Simulation summary

With r2SCAN meta-GGA, we obtain for a nitrogen dangling bond with three Ga neighbours plus an added F atom, near the interface of SiO2 grown on the polar faces of GaN (1.0 Å into the GaN from its (000-1) nitrogen-face interface with SiO2 (interface 2)) (remark: one site in one model; the site was built around H, so may be tight; a lower structure may be missing; not checked against measurements) a fluorine binding energy relative to the interstitial 4.9 Å inside GaN, with the Fermi level at the valence band maximum of GaN (positive if bound) of 2.48 eV.